First-principles data

formula, space group, system, method, remark, isotropic ⁹¹Zr HFCC [MHz]
monoclinic ZrO₂, P2₁/c, "zirconium vacancy (V_Zr), charge -3, spin 1/2, about C1 symmetry, nucleus: Zr with 7 O at 1.92 to 2.32 Å, 2.12 Å from the atom with the most spin", r²SCAN on HSE06 geometries, this charge is never the stable one; the isotropic part is numerically unsure by about 3 MHz; the isotropic part lacks core polarization; in a test radical the isotropic part was over 25% off the all-electron value, 9.65